Within r2SCAN+rVV10, the lanthanum scandium arsenide La3ScAs4 (P-3m1) is found to have a volume per atom of 27.1 Å³ per atom.
the rubidium manganese iodide Rb7Mn2I11 (C2/c) was studied in r2SCAN+U, where its volume per atom equals 48.8 Å³ per atom.